First-principles data

Co2CuPt in No. 8
functional: GGA-PBEsol
average of the 12 shortest interatomic distances from the Pt site: 2.588 Å